Calculated properties

At the r2SCAN level, the BaFeRhP₂ (100) surface (space group No. 119) (thickness t = 7.7 Å) shows a density of states N(E) averaged over approximately EF ± 0.2 eV of 0.444 states/eV per atom, a spin polarization near EF of 3.28 % and a largest local spin magnetic moment μ_spin of 2.264 Bohr magnetons. At the HSE06 level, MnRh₆Al₅ (space group No. 65) shows a net magnetization of 0.4 μ_B/atom. According to HSE06, the PtNi₈ (100) surface (space group No. 139) (thickness t = 3.7 Å) has a theoretical band gap of 0.0 eV. At the PBE0-1/3 level, ScIn₂N₃ (space group No. 71) shows a theoretical widest DOS gap near the Fermi level EF of 3.110 eV and a theoretical energy of the lowest unoccupied state relative to the highest occupied state of 3.110 eV. According to r2SCAN, Hf₄Ta₄MnRu₇ (space group No. 215) has a volume per atom of 16 Å^3/atom. According to r2SCAN, Au5AgZn4 (space group P4/mmm) has a density of states N(E) averaged over approximately EF ± 0.2 eV of 0.240 states/eV per atom. According to WC, Nb5Si2P (space group Fmmm) has a density of states N(E) averaged over approximately EF ± 0.4 eV of 0.525 states/eV per atom. According to PBEsol, a (100) film of V5GaAl2 (about 9 Å thick ({110} on the underlying tetragonal axes)) has a density of states N(E) averaged over approximately EF ± 0.2 eV of 0.886 states/eV per atom.